First-principles data

m-zirconium(IV) oxide, (Ti(Zr) + F(O)) complex, charge +1, on the O site with 3 Zr at 2.05 to 2.16 Å, atom: Ti with 6 O at 1.88 to 2.29 Å and 1 F at 2.14 Å, part of the defect by DFT-r2SCAN → ground-state Bader charge of Ti 2.32 e
hydroxylated monoclinic HfO2(-111), with 2.3 terminal OH and 2.3 bridging OH per nm², W atom (in C8H19N2OW; bonded to 2 N and O, and to 2 O of the surface) of the adsorbed product of the step O-W(NtBu)2(NMe2)* + H2O → O-W(NtBu)2(OH)* + HNMe2 (earlier: W(NtBu)2(NMe2)2 binds at O-H and loses NMe2 as HNMe2), coverage 0.76 per nm² by r2SCAN ΔSCF on r2SCAN+rVV10 geometries (remark: not checked against measurements; the product may have lower forms; less sure for a transition metal in a compound) → core-level W 4f7/2 binding-energy shift (relative to W bonded to 4 N in gaseous W(NtBu)2(NMe2)2) 1.00 eV, initial-state part of the W 4f7/2 shift (relative to W bonded to 4 N in gaseous W(NtBu)2(NMe2)2) 1.91 eV, final-state (screening) part of the W 4f7/2 shift (relative to W bonded to 4 N in gaseous W(NtBu)2(NMe2)2) -0.91 eV
amorphous InGaZnO_x (In/Ga/Zn molar ratio 3/1/1), H atom (neighbours In at 1.91 Å (which has 5 O), In at 2.08 Å (5 O), In at 2.37 Å (5 O); nearest O at 2.55 and 2.64 Å; H at 2.30 Å) at an O vacancy holding two H (charge 0; as two H on metals; the missing O was bonded to 3 In and 1 Zn; nearest metals In at 2.1 Å, In at 2.1 Å, Zn at 2.3 Å, In at 2.5 Å and Zn at 2.9 Å) by DFT-r2SCAN (remark: such values missed their lab check, which had only other elements; a learned potential made the glass) → ²H quadrupole coupling C_Q (eQV_zz/h) 0.048 MHz, asymmetry parameter of the nuclear quadrupole interaction 0.31
bare rutile SnO2(110), ordered monolayer of the thiol C12H10S (R-SH → RS* + H*, R = biphenyl-4-yl, H* on a surface anion), 3.11 molecules per nm², 2 per cell by optB88-vdW on rev-vdW-DF2 geometries (remark: this kind of calculation missed its lab check; sensitive to the slab's thickness; such changes were mostly too negative) → work function change upon coating (vacuum level shift, no band bending) -1.34 eV